First-principles data

BiGe2ScTe5 (space group No. 156), (0001)-plane biaxial strain: -3%
functional: evGW0@r²SCAN
computed Eg (direct): 0.846 eV

CO2 (space group R-3c), at 2 GPa
functional: RS-DDH
computed Eg (direct): 11.60 eV

rubidium silver yttrium fluoride (Rb2AgYF6) (space group No. 225), keeping the Rb2KYF6 lattice
functional: r²SCAN
computed Eg (direct): 3.608 eV

Al2Te3 (space group I41md)
functional: r²SCANh
computed Eg (direct): 2.756 eV
measured: Al2Te3 (hexagonal, P63mc): band gap 2.2 eV